formula, space group, functional, Cd RMS displacement per axis at 0 K [Å], In RMS displacement per axis at 0 K [Å], P RMS displacement per axis at 0 K [Å], S RMS displacement per axis at 0 K [Å]
CdInPS, #160, r²SCAN+rVV10, 0.046, 0.041, 0.050, 0.053